Computed values

Crystal	Functional	Remark	Intrinsic activation energy of the surface step, from the adsorbed reactant [eV]
dissociation of adsorbed CH<sub>3</sub>CH into adsorbed CH<sub>2</sub>CH and H on Ni(111)	r2SCAN+rVV10//rev-vdW-DF2	the same calculation in rev-vdW-DF2 missed its lab check	0.52
the reaction RuO(C2H4)F3* → RuOF3* + C2H4* on Ru(0001)	optB88-vdW//rev-vdW-DF2	the same calculation in rev-vdW-DF2 missed its lab check; only an estimate, as no saddle converged; further bonds break past the saddle	0.41